Calculated properties

Ti on Hf's site in HfO2 (Pca21) (charge -2, spin 1, about C1 symmetry) was studied in r²SCAN on HSE06 geometries (remark: the electron may be partly the host's own), where its net spin on all the Hf atoms equals 0.16 electrons, its net spin on all the O atoms equals 0.27 electrons and its net spin on all the Ti atoms equals 1.58 electrons.